First-principles data

Calculations on an ordered monolayer of the phosphonic acid C11H25O4P (R-PO(OH)2 → RPO3H* + H*, R = 11-hydroxyundecyl, H* on a surface anion) on clean α-Al2O3(0001) surface (grafting density 3.41 molecules/nm², 2 per simulation cell) with r2SCAN+rVV10 on rev-vdW-DF2 geometries (remark: not checked against measurements; protons moved, so the layer isn't quite the equation's product; includes a rearrangement of the surface) yield an energy of reaction per attached molecule starting from the unfunctionalised substrate and the gas (negative if downhill) of -4.65 eV. With ωB97M-V//ωB97X-D3(BJ), we obtain for the gas-phase dissociative electron attachment e⁻ + SbH2(SH) → SbH(SH)⁻ + H (remark: not checked against measurements) a thermodynamic energy threshold E_thr at 0 K of 1.14 eV. Calculations on an O atom (bonded to 3 Ga; 2.84 Å from the defect) at an O vacancy holding two H (charge +2; as one H on metal and a hydroxyl; the missing O was bonded to 2 Ga and 1 Zn; nearest metals Ga at 1.7 Å, Ga at 2.1 Å, Zn at 2.2 Å, Zn at 3.3 Å and Zn at 3.5 Å) in amorphous Ga-Zn-O with Ga:Zn = 1:1 with LAK on r2SCAN geometries (remark: such values missed their lab check; a learned potential made the glass) yield a ¹⁷O quadrupolar coupling constant C_Q of 5.43 MHz. Calculations on an extra Sr atom in hydrogenated amorphous silicon nitride (SiN:H) with 20% H (charge 0, mean over cells' lowest sites) with PBEsol on r2SCAN geometries (remark: not checked against measurements; the glass is a bond-switching model; the guest binds to a flaw of the glass in some cells) yield a heat of solution relative to bulk Sr of -2.27 eV and an incorporation energy relative to an isolated Sr atom of -4.09 eV. Calculations on SiHBr2I → SiHBrI + Br (gas phase) with r2SCAN-D4//ωB97X-D3(BJ) (remark: not checked against measurements) yield a 0 K bond dissociation energy of 3.72 eV. Calculations on the gas-phase reaction Al(CH3CH(CH2)CH3)2F → Al(CH3CH(CH2)CH3)(CH3CHCH2)F + CH3 with a collision-limit estimate on CCSD(T)//PBE0-D3(BJ) with Lindemann falloff (remark: not checked against measurements) yield a log10 of an upper bound on the rate constant in s⁻¹ at 300 °C, in 100 Pa of N2 of -10.8. With LDA on r2SCAN+rVV10 geometries, we obtain for Nb in place of Ga at the 180° domain wall on (21-30) in wurtzite GaN (an IDB* with a kink every 2½ cells, whose step moves those kinks, charge +2, one defect per 87 Å² of wall) (remark: not checked against measurements; uncorrected for its images' field, which can attract the wall) a trapping energy of the defect at the domain wall, positive if attractive of 0.204 eV and a magnitude of the defect energy difference between the two domains of 0.000 eV. With r2SCAN-D4//ωB97X-D3(BJ), we obtain for the gas-phase dissociation ZrCl2(NMe2) → ZrCl(NMe2) + Cl (remark: not checked against measurements; a ground state's spin is unsure) a 0 K bond dissociation energy of 5.42 eV. Calculations on the gas-phase reaction Mg(NiPr2)2 → MgH(NiPr2) + iPrN=CMe2 with r2SCAN-D4//PBE0-D3(BJ) (remark: not checked against measurements) yield a ΔH_rxn at 298 K of 131.6 kJ/mol. With PBE0-D3(BJ)//ωB97X-D3(BJ), we obtain for the gas-phase dissociation MoCp(NH2) → Mo(NH2) + Cp (remark: not checked against measurements; a structure keeps a stray imaginary mode) a 0 K bond dissociation energy of 3.74 eV. With rev-vdW-DF2 with spin-orbit coupling, we obtain for a stack of α-In2Se3-type Ga2Se3 (fourfold side up), α-In2Se3-type Ga2Se3 (fourfold side down) and α-In2Se3-type Ga2Se3 (fourfold side down) (bottom to top) in AcBbA BaAcB AbBcA stacking (stacking notation starts at the bottom, capitals mark anions) (remark: not checked against measurements; rough, as the gap is nearly or fully closed; a negative gap means that bands overlap) a calculated band gap Eg of -0.01 eV. Calculations on one impact of a neutral 4 eV Xe atom on bare (111) face of Pt (approach at 45° from perpendicular, extrapolated incoming path passing two first-layer Pt atoms at 1.61 and 1.20 Å, target temperature 0 K) with r2SCAN molecular dynamics (remark: one trajectory, not a mean) yield a kinetic energy of all atoms neither sputtered nor reflected at the end of the run (527 fs) of 0.49 eV, an end-of-run PE gain (after 527 fs) of 0.47 eV and a dissipated energy E_diss from damping that mimics the surrounding solid (end of run, 527 fs) of 0.45 eV. Calculations on isolated Ir(ads) on biaxially strained Rh(111) (ε = −3%, compressive) with GGA-PBEsol (remark: functionals disagree on its spin) yield a nearest-neighbor Rh distance at the saddle point of the minimum-barrier hop of 2.38 angstrom, a hTS of the easiest hop (zero at the clean surface's outermost atom) of 1.92 angstrom, a Bader charge at the transition state of the lowest-barrier hop of -0.11 e and an abs(μ_spin) on the adatom (Hirshfeld, easiest-hop saddle) of 0.00 μB. With r2SCAN+rVV10, we obtain for a C atom (in a molecule with no bond to the surface; bonded to H, O and C) of intact adsorbed butanal on a-SiO2 (4.1 OH/nm²) (adsorbate coverage of 0.69 per nm²) (remark: one small patch, and a learned potential made the glass; the surface is metastable, as it has a lower form; at best metastable, as a reacted form is lower) a C-H bond distance of 1.11 angstrom, a C-O bond distance of 1.22 angstrom, a d_C-C of 1.48 angstrom and a height z (z = 0 at the top heavy atom of the adsorbate-free surface) of -0.6 angstrom. Calculations on an epitaxial Mg film lattice-matched in plane to single-layer WSe2 with r2SCAN+rVV10 (remark: this method missed its lab check on wetting) yield an energy per atom to add ML 1, referenced to strain-free bulk metal (negative if wetting) of 0.48 eV, a film growth energy per atom for monolayer 2, referenced to the relaxed bulk metal of 0.08 eV, a film growth energy per atom for monolayer 3, referenced to the relaxed bulk metal of 0.04 eV, a surface energy change Δγ at 1 ML, with the film metal referenced to its bulk of 0.81 J/m^2 and an Eb per atom at 1 ML vs. free atoms (positive = bound) of 1.34 eV. Calculations on an O atom (bonded to 1 In and 3 Zn; to 2 In and 2 Zn without the defect; 3.93 Å from the defect) at an O vacancy (charge +2; the missing O was bonded to 1 In, 1 Ga and 1 Zn; nearest metals In at 2.2 Å, Zn at 2.2 Å, Ga at 2.8 Å, Zn at 3.1 Å and In at 3.5 Å) in amorphous InGaZnO4 with a low mass density of 5.24 g cm⁻³ with HSE06 on r2SCAN geometries (remark: such values missed their lab check; a learned potential made the glass; includes a lasting rearrangement of the glass) yield a ¹⁷O quadrupolar coupling constant C_Q of -3.43 MHz. Calculations on perovskite SrTiO3 with 1 Sr vacancy and 1 O vacancy in 8 formula units (lowest arrangement found, stress-free, space group Cm, pseudocubic axes a ≤ b ≤ c, single domain at 0 K and fixed strain) with GGA-PBEsol (remark: the same calculation in r2SCAN+rVV10 missed its lab check; functionals disagree on whether it's polar; the cell is polar, so this may be a frozen ferroelectric's response; omits the quantum motion that keeps real SrTiO3 non-polar) yield a mean static relative permittivity of 135, an a-axis static dielectric constant of 82.9, a total (electronic + ionic) dielectric constant along b of 82.9 and a static permittivity εc of 238. With transition-state theory on HSE06-D3(BJ)//r2SCAN+rVV10, we obtain for the reaction GeH2(g) → GeH2* (addition to dangling bonds; the Ge atom bridges the two sites) at neighbouring atoms of two dimers in one row (bare Si and bare Si) on clean Si(001)-(2×1) (surface supercell of 2.36 nm²) (remark: r2SCAN+rVV10 missed its lab check on barriers; a barrierless path may exist; a lower path may exist; a state with two lone dangling bonds may have a lower, spin-polarized form) a log10 of the rate coefficient in s⁻¹ for crossing the barrier out of the adsorbed state at 400 °C of 5.5, a log10 of the rate coefficient in s⁻¹ for crossing the barrier out of the adsorbed state at 600 °C of 7.2, a log10 of the rate coefficient in s⁻¹ for crossing the barrier out of the adsorbed state at 800 °C of 8.3 and a log10 of the rate coefficient in s⁻¹ for crossing the barrier out of the adsorbed state at 1000 °C of 9.0. Calculations on a top Hf atom (originally bonded to 5 F and 1 O) carrying 4 NMe2 (the surface has 4 F fewer) on a-HfO2 with 6.7 F/nm² (cell area 1.19 nm²) with r2SCAN+rVV10 (remark: a state may be metastable; one patch of a glass that a learned potential made; the surface is metastable, as it has a lower form) yield a QTAIM charge of the Hf atom of 2.55 e, a total Bader charge of the ligands of -2.32 e, a Δz(Hf), outward positive of 1.15 angstrom, a shortest Hf–surface bond length of 2.12 angstrom and a number of bonds still linking the Hf atom to the surface of 2. With GGA-PBEsol, we obtain for tetragonal (P42/nmc) HfO2 doped with 6.25 at.% Ti (cation basis) (on a (111) polar-phase template at 0% epitaxial strain, in its own energetically favored orientation, one Hf30Ti2O64 quasirandom configuration) (remark: the same calculation in r2SCAN+rVV10 missed its lab check; the tetragonal cell is distorted, and is tetragonal only on average; functionals disagree widely) a ⟨ε^S⟩, static relative permittivity of 61.9, an out-of-plane static permittivity at fixed strain, fourfold axis about 55° from the film normal of 42.8, a smallest principal static relative permittivity, strain-clamped of 19.0, an intermediate principal value of the clamped static dielectric tensor of 48.7 and a maximum principal value of the clamped static dielectric tensor (constant strain) of 118.0. With rev-vdW-DF2, we obtain for BO on Si-terminated CoSi2(111) a shortest B–Co bond length between adsorbate and surface of 1.92 angstrom and a B-O bond length of the adsorbed species of 1.23 angstrom. With r²SCAN, we obtain for an O atom (bonded to 2 In and 1 Ga; 2.75 Å from the defect) at an O vacancy holding one H (charge -1; as H on metal; the missing O was bonded to 2 In and 1 Ga; nearest metals In at 1.8 Å, In at 2.2 Å, Ga at 2.9 Å, Ga at 3.2 Å and Ga at 3.2 Å) in amorphous In-Ga oxide (In:Ga = 2:1) (remark: such values missed their lab check; a learned potential made the glass; it may ionize in a larger cell; metals trap two of the electrons, and in HSE06 such forms are almost never as stable as charge +1) a ¹⁷O quadrupolar coupling constant C_Q of 4.07 MHz and an asymmetry parameter of the nuclear quadrupole interaction of 0.13. Calculations on a Zn atom (bonded to 4 O; 3.95 Å from the defect) at interstitial H (charge -1; as H on metal; nearest metals In at 1.7 Å, Ga at 2.6 Å, Zn at 2.7 Å, Ga at 2.8 Å and Zn at 3.1 Å) in amorphous In-Ga-Zn-O (In:Ga:Zn = 2:1:3) with r²SCAN (remark: not checked against measurements; a learned potential made the glass; usually not the lowest form at this charge; includes a lasting rearrangement of the glass; without the cell's charged background, about 0.2 eV higher per unit of positive charge; with the core hole its sign may differ) yield a Zn 1s binding energy shift in the initial-state approximation, relative to the Zn mean in the pristine film of -0.14 eV and a Zn 1s binding energy shift without final-state effects, relative to the same atom in the absence of the defect of -0.15 eV. With r2SCAN with semicore states, we obtain for an O atom (bonded to 1 In and 3 Zn at 1.92 to 2.09 Å) in amorphous In-Zn-O with In:Zn = 1:2 (pristine, quenched model 1) (remark: such values missed their lab check; a learned potential made the glass) a ¹⁷O quadrupolar coupling constant C_Q of 1.30 MHz. Calculations on a pair made of a vacancy on the Ge sublattice and a F-on-O substitution in rutile germanium oxide [P42/mnm] (charge -3, atom: Ge with 5 O at 1.74 to 1.95 Å and 1 F at 1.90 Å, 1.9 Å from the defect) with PBEsol ΔSCF on r2SCAN geometries (remark: such values missed their lab check) yield an EB(Ge 2p) − EB(Ge 2p, perfect crystal) of -0.85 eV. Calculations on the etch step HCl(g) → Cl (on 1 Mg) + H (on 1 O) (HCl splitting its H-Cl bond, starting over Mg and O) on adsorbate-free MgO(100) (in-plane cell area of 1.41 nm²) with HSE06-D3(BJ)//r2SCAN+rVV10 (remark: not checked against measurements) yield a product energy minus the sum of the isolated reactant energies of -1.46 eV. With ωB97M-V//ωB97X-D3(BJ), we obtain for CHClBr → CHCl + Br (gas phase) (remark: not checked against measurements; a ground state's spin is unsure) a 0 K bond dissociation energy of 2.86 eV. With GGA-PBEsol, we obtain for monoclinic (P21/c) Hf0.5Zr0.5O2 with In on 3.12% of the cation sites and Ta on 3.12% of the cation sites (stress-free, one quasi-random Hf15Zr15InTaO64 cell) (remark: not checked against measurements) a calculated band gap Eg (counting any defect levels) of 3.56 eV. Calculations on the splitting of surface-bound HCO into surface-bound CH and one oxygen adatom on the molybdenum/silicon-terminated (110) face of tetragonal MoSi2 with rev-vdW-DF2 (remark: not checked against measurements) yield an energy of reaction with all species adsorbed separately of -1.37 eV. Calculations on the substitutional-interstitial Zr-H pair (Zr on the Cu site) in Cu (copper) [Fm-3m] (2.07 Å pair in a 108-site cell, 4 host atoms common to both first shells, H–Cu coordination number 5) with RPBE on rescaled r2SCAN geometries (remark: not checked against measurements) yield an E_bind (> 0 attractive, < 0 repulsive) of 0.090 eV. Calculations on interstitial Si in zinc-blende InP [F-43m] (charge +2, no free-carrier scattering, 1e20 defects/cm³) with HSE06 (partly with r2SCAN force constants) + T-matrix and Boltzmann transport (remark: the same calculation in r2SCAN missed its lab check on dopants that give free carriers; the defect's scattering is probably a little low) yield a phonon thermal conductivity at 200 K of 41.2 W/mK, a phonon thermal conductivity at 400 K of 22.7 W/mK and a phonon thermal conductivity at 600 K of 16.0 W/mK. Calculations on EtCpH/Ru(0001) (EtCpH: 1-ethylcyclopentadiene) with rev-vdW-DF2 (remark: this method missed its lab check on binding energies) yield a harmonic Gibbs free energy of adsorption at 10 Pa and 200 °C of -1.08 eV, a harmonic Gibbs free energy of adsorption at 10 Pa and 300 °C of -0.78 eV and a harmonic Gibbs free energy of adsorption at 10 Pa and 400 °C of -0.49 eV.